Calculated properties

We ran r²SCAN on LiSiB$_{6}$ (space group Imma) and found that its heat of formation is -0.14 eV/atom.